According to harmonic transition-state theory on r2SCAN+rVV10//rev-vdW-DF2, Br loss from SiHBr₂* to give SiHBr* and Br* on the Si-terminated (210) facet of HfSi (axis convention b < c < a) (remark: the same calculation in rev-vdW-DF2 missed its lab check on barriers) has a lg(k_fwd/s⁻¹) at 200 °C of 11.7, a lg(k_fwd/s⁻¹) at 300 °C of 11.9, a lg(k_fwd/s⁻¹) at 400 °C of 12.0 and a log10 of the backward rate constant in site⁻¹ s⁻¹ at 300 °C and unit coverages of 9.2.
According to DD-RSH-CAM, Ta_Mg in ordered Mg₀.₅Zn₀.₅Se [P4̄m2, no. 115] (ordered phase of the alloy) (remark: spin-orbit coupling matters here, and is left out; less sure for a partly filled d or f shell; a charge may not be stable) has a transition level ε(0/1-) measured from the VBM of 3.73 eV and a transition level ε(0/1-) measured down from the CBM of 0.02 eV.
At the rev-vdW-DF2 level, RhF₆ on Al/Rh-terminated RhAl(110) in the presence of preadsorbed C₂H₅ (4.0 × 10¹⁴ cm⁻²) (surface cell area 1.01 nm²) (remark: the layer rearranges into a higher form than its reference, and a lower one may exist; an adsorbed state may be short-lived; it may split as it lands) shows a shortest bond from adsorbate Rh to surface Rh of 2.95 Å, a d(F_ads–Al_surf), shortest of 1.77 Å and a maximum Rh–F bond distance in the adsorbate of 2.23 Å.
According to r2SCAN meta-GGA, P on Si's site next to interstitial H in α-quartz SiO2 [P3221] (net spin 1 μB at charge -1 and 0 μB at charge -2, in a metastable form at charge -2) (remark: one charge is never the lowest (negative U); the pair isn't bound at some charges; from an extrapolated curve; such values missed their lab check) has a lattice relaxation energy in charge state -2, starting from the relaxed structure of charge state -1 of 1.93 eV.
At the HISS level, Cu on Si's site near the interface of pseudomorphic Si0.75Ge0.25 on Si(001) (distance from interface 1 into Si₀.₇₅Ge₀.₂₅ = 2.0 Å, 4 bonds to Si) (remark: one site in one model) shows a spacing of the (q/q−1) and (q+1/q) charge transition levels, U_eff = ε(q/q−1) − ε(q+1/q), at q = 0 of 0.36 eV, a spacing of the (q/q−1) and (q+1/q) charge transition levels, U_eff = ε(q/q−1) − ε(q+1/q), at q = -1 of 0.52 eV and a spacing of the (q/q−1) and (q+1/q) charge transition levels, U_eff = ε(q/q−1) − ε(q+1/q), at q = -2 of 0.45 eV.
According to r2SCAN meta-GGA, AlP (F-43m) with O on 3.12% of the P sites (7.6×10²⁰ cm⁻³) (periodic array of neutral dopants, at the undoped r2SCAN lattice, site symmetry 3m, no spin-orbit coupling) (remark: not checked against measurements) has a change in VBM energy due to doping, with the host atom cores as reference of -0.024 eV, an unfolded spectral weight of the valence band maximum of 91 %, an O character at the top of the valence band of 0.5 %, an energy of the minority-spin valence band edge relative to the majority-spin edge of 0.010 eV, a doping-induced conduction band edge shift (aligned at the host cores) of 0.029 eV and a spectral weight P_Km(k) of the conduction band edge state of 86 %.
At the ωB97X-D3(BJ) level, the insertion channel of the gas-phase SiHCl + WO₂Cl₂ reaction leading to WO₂(SiHCl₂)Cl shows a W–Cl distance in the product (broken bond) of 3.66 Å, a residual W···Cl Mayer bond order in the product after cleavage of that bond of 0.05, a length of the newly formed W–Si bond in the product of 2.54 Å, a Mayer bond order of the new W-Si bond in the product of 0.86, a length of the newly formed Si–Cl bond in the product of 2.04 Å and a Mayer bond order of the new Si-Cl bond in the product of 1.17.
According to HSE06 ΔSCF on r2SCAN geometries, the (Ge_Y–Hf_Y) defect complex in cubic yttria (charge 0, on the Y site with 6 O at 2.28 Å and the Y site with 6 O at 2.25 to 2.33 Å, atom: O with 1 Hf at 2.09 Å and 2 Y at 2.20 to 2.21 Å, 2.1 Å from the defect) (remark: such values missed their lab check) has an O 1s core-level binding energy shift from the defect-free crystal of -0.36 eV.
According to rev-vdW-DF2 on r2SCAN+rVV10 geometries, the reaction Ge-S + NH3 → Ge-NH2 + H-S of one molecule with one Ge-S bond in GeS₂ in non-crystalline form (single typical site: bond length 2.22 Å, Ge under attack with 4 S neighbors, departing S with 2 Ge neighbors and a bond angle of 100°) (remark: barely checked against measurements; a learned potential made the glass; other bonds change too; probably about 0.2 eV too low, to judge by coupled cluster on molecules; the highest of 2 saddles) has a saddle-point energy (isolated molecule + pristine glass taken as zero) of 1.10 eV.
According to r2SCAN meta-GGA, an O atom (bonded to 2 Ga and 1 Zn at 1.83 to 1.88 Å) in non-crystalline Ga-Zn oxide of metal composition Ga:Zn = 5:1 (melt-quench model no. 8, without defects) (remark: such values missed their lab check; a learned potential made the glass) has a ¹⁷O NMR quadrupolar coupling parameter C_Q of 4.77 MHz and an electric field gradient asymmetry parameter of 0.29.
According to DFT-LDA, zinc blende Al0.67Sc0.33N with As on 8.33% of the anion sites (stress-free, one quasi-random Al32Sc16N44As4 cell) (remark: not checked against measurements) has a lattice constant a of 4.584 Å.
At the HSE06 hybrid DFT level, Co on La's site in hexagonal La2O3 [P-3m1] (charge +3, spin 5/2, about Cs symmetry, nucleus: O with 1 Co at 1.80 Å and 3 La at 2.59 to 2.75 Å, 1.8 Å from the atom with the most spin, mean of 2 alike) (remark: a lower, rearranged state exists) shows a principal component of A(¹⁷O) with the smallest absolute value of -9.46 MHz, a ¹⁷O A-tensor eigenvalue of intermediate magnitude of -15.4 MHz, a largest-magnitude principal value of the ¹⁷O hyperfine tensor of -17.6 MHz and a core contribution to the ¹⁷O Fermi contact term of 12.5 MHz.
At the RPBE level, diffusion of the interstitial H along the coincidence interface of tetragonal MoSi2(110) with β-Si3N4(0001) (3:1 supercell match, relative rotation 29.9°, with the strain (3.1% and 2.8%) applied to Si₃N₄) (remark: the same calculation in r2SCAN missed its lab check; an idealized interface; some host atoms leave their sites in the lowest form) shows a migration barrier along [1̄11] of 1.38 eV, an in-plane migration barrier perpendicular to [1̄11] of 1.38 eV, a lowest activation energy for migration along the boundary minus that in the bulk of 1.02 eV and a migration barrier in the easiest direction minus the bulk's, plus the segregation energy of -0.78 eV.
According to HSE06 on r2SCAN geometries, the O atom (of those within 4 Å) whose 1s level changes most at an O vacancy (charge +2) in non-crystalline Ga-Zn oxide of metal composition Ga:Zn = 2:1 (remark: such values missed their lab check; a learned potential made the glass; some sites include a lasting rearrangement of the glass) has a mean absolute nuclear quadrupole coupling constant C_Q of oxygen-17 across 34 sites of 5.15 MHz, a minimum absolute nuclear quadrupole coupling constant C_Q of oxygen-17 among 34 sites of 2.36 MHz, a largest absolute ¹⁷O quadrupole coupling constant C_Q among 34 sites of 7.48 MHz, a 1σ scatter of absolute ¹⁷O C_Q values over 34 sites of 1.30 MHz, a site-averaged magnitude of C_Q for ¹⁷O coordinated to 2 Ga and 1 Zn (14 sites) of 5.48 MHz and a site-averaged magnitude of C_Q for ¹⁷O coordinated to 2 Ga and 2 Zn (3 sites) of 2.72 MHz.
At the rev-vdW-DF2 level, the band of the bend of H bonded to Si and Sn (the lower in wavenumber of 2 such; one mode per cell) at the reacting site after the step SnH4(g) → SnH3* + H* (at neighbouring atoms of two dimers in one row (bare Si and bare Ge)) on clean 2×1-reconstructed Si(001) surface (cell area 2.4 nm²) (remark: not checked against measurements; the product may have lower forms; less sure, as it couples to atoms that were held) shows an I_IR per cell (E ⊥ surface) of 1.4 km/mol.
According to HISS, Cu_Zn in zincblende zinc sulphide (net magnetization 1 μB (q = 0), 0 μB (q = -1)) (remark: such values missed their lab check) has a vertical emission energy for recombination of a conduction band electron with the defect in charge state 0 of 2.42 eV, a vertical optical ionization energy, electron to the conduction band, initial charge state -1 of 2.98 eV, an E_em^vert (h⁺ capture, initial q = -1) of 0.94 eV and a vertical optical ionization energy, hole to the valence band, initial charge state 0 of 1.51 eV.
According to ωB97M-V with measured sublimation enthalpies and rev-vdW-DF2's formation energy of the solid, the reaction 5 ScCp3(g) + 3 SiCl4(g) + 27/2 H2(g) → Sc5Si3(s) + 15 CpH(g) + 12 HCl(g) (remark: this method missed its lab check) has a ΔH_r at 298 K of 19.42 eV.
According to RPBE//rev-vdW-DF2, Al(CH₃)₃* → Al(CH₃)₂* + CH₃* on the (110) face of CoAl, Al/Co-terminated, with 3.3 PF₃ nm⁻² preadsorbed (surface cell area 0.91 nm²) (remark: it may split as it lands; no saddle, as the path falls straight to the products; DFT didn't follow the whole path; the reactant is unbound in this method, so this means little) has a barrier along the proposed path, relative to the adsorbed reactant of 0.01 eV.
At the LC-ωPBE-D3(BJ)/SMD//B3LYP-D4 level, the breaking in water of the silicon–oxygen bond of Si(OSiH₃)₂F-OSiH₃, a cluster mimicking SiO₂, by NH₂OH binding through its own oxygen (associative attack at 1 molar etchant, with 3 more water molecules included explicitly) (remark: this method missed its lab check) shows a Gibbs free energy barrier at 25 °C (largest rise from the reactants or any preceding minimum) of 76.0 kJ mol⁻¹ and a log10(k_Eyring/s⁻¹) per bond at 25 °C with 1 mol/L etchant of -0.5.
At the ωB97X-D3(BJ) level, the transition state of the gas-phase ligand exchange Ir(hfac)(CO)2 + BH3 → IrH(CO)2 + BH2OC(CF3)(CHC(CF3)(O)) (singlet path, step 2 of 2; hfac: hexafluoroacetylacetonate) shows a r(Ir–O) of the scissile bond of 2.07 Å, a MBO(Ir–O) for the bond broken during the reaction of 0.36, a r(B–H) of the scissile bond of 1.76 Å, a MBO(B–H) for the bond broken during the reaction of 0.23, an iridium–hydrogen distance for the bond that the reaction forms of 1.63 Å and an Ir-H MBO (bond formed on reaction) of 0.67.
According to r2SCAN+rVV10, monoclinic P21/c Hf₀.₂₅Zr₀.₇₅O₂ with 6.25% cation-site Al doping and 1.56% of O sites vacant for charge compensation (stress-free, Zr₂₃Hf₇Al₂O₆₃ SQS supercell, one configuration) has an ECN of O of 3.3 and a mean bond length of oxygen atoms of 2.115 Å.
At the HSE06 hybrid DFT level, N_O + F near the interface of amorphous SiO₂ on amorphous InGaZnO₄ (a-InGaZnO₄ side of interface 1, d = 3.0 Å) (remark: one site in one model; the glass itself may hold the carrier; includes a wider rearrangement of the stack; an unsure charge correction; its depth differs with its charge; this method missed its lab check) shows a +6/+4 CTL referenced to the VBM of amorphous InGaZnO₄ of 0.39 eV and a +4/-2 CTL referenced to the VBM of amorphous InGaZnO₄ of 2.56 eV.
At the ωB97M-V/C-PCM//B3LYP-D4 level, the Zn(OH)(H₂O)₂-OIn(OH)₂(H₂O) cluster (model of an In-, Ga-, Zn- or Sn-based oxide such as IGZO or ITO) undergoing Zn-O bond cleavage by oxalic acid in aqueous solution (3 extra explicit H2O, [etchant] = 1 M, incoming ligand coordinates to the metal first) (remark: this method missed its lab check; includes the metal's uptake of water; the metal may hold too few waters; forms with a further bridge, which can be much lower, were left out) shows a Gibbs energy change ΔG for forming the prereaction complex from the separated reactants at 25 °C of -81.3 kJ mol⁻¹, an activation free energy from the separated reactants to the first transition state (Zn–O bond formation) at 25 °C of -79.7 kJ mol⁻¹, a relative free energy ΔG of IM1 at 25 °C (bond still intact, new ligand other than water at the metal centre, separated reactants taken as zero) of -97.1 kJ mol⁻¹, a free energy of the second transition state (formation of the Zn–O bond) relative to the isolated reactants at 25 °C of -95.9 kJ mol⁻¹ and a ΔG(TS3, Zn–O cleavage) vs. separated reactants at 25 °C of -84.8 kJ mol⁻¹.
At the TASK on r2SCAN geometries level, Sn-substituted BP (F-43m, B-site dopant fraction 6.25%, dopant concentration 2.7×10²¹ cm⁻³) (regularly spaced neutral dopants, constrained to the pristine r2SCAN cell, no SO coupling) (remark: the same calculation in HSE06 missed its lab check; the Fermi level is uncertain) shows an ε_F − ε_v of 1.667 eV.